Simulation summary

Crystal  Symmetry  System  Theory  Remark  Work function Φ [eV]
Mg2Rh6C(111) slab  Fm-3m, no. 225  9.0 Å film  r2SCAN meta-GGA  -  4.66
RhNi3  -  thin film exposing the (100) face, about 8 Å thick ({0001} on the underlying hexagonal axes)  HSE06 hybrid DFT  -  4.43
IrPTe  P21/c  (001) surface, 6.0 Å film  TPSS  -  4.67
RuFeIr3  -  thin film exposing the (001) face, about 10 Å thick (on the ordered crystal's own axes), with Co for the outermost Ir  HSE06 hybrid DFT  doubtful  4.65
V5Si(010) slab  Cmmm, no. 65  6.1 Å film  HSE12s  -  4.77
V2CoNiSi2(11-20) slab  R-3m, no. 166  7.6 Å film  DFT (PBEsol)  -  4.51
CaIrP  -  thin film exposing the (100) face, about 8 Å thick (on the ordered crystal's own axes), with La for the outermost Ca  DFT-LDA  -  3.23
Ca3Mg2Al7  -  (100) film, about 14 Å thick (on the ordered crystal's own axes)  r2SCAN meta-GGA  doubtful: a label or description may not fit the structure that was computed  3.41
rock salt plutonium antimonide(001) slab  -  6.1 Å film  PBEsol+SOC  -  4.40
IrCu  -  thin film exposing the (110) face, about 8 Å thick ({110} on the underlying tetragonal axes), with Ag for the outermost Cu  DFT-LDA  -  5.43
CaAg2In  P63/mmc  (10-10) surface, 12.3 Å film  HSE06 hybrid DFT  -  3.28
IrSb2  P21/c  (001) surface, 6.1 Å film  r2SCAN meta-GGA  doubtful  4.33